compound, symmetry, functional, volume-normalised absorption cross-section of a small spherical particle in water over 400–700 nm [μm²/μm³], volume-normalised absorption cross-section of a small spherical particle in water over 700–1350 nm [μm²/μm³]
yttrium cobalt tin carbide Y2Co2SnC, No. 71, r2SCAN meta-GGA, 22, 7.0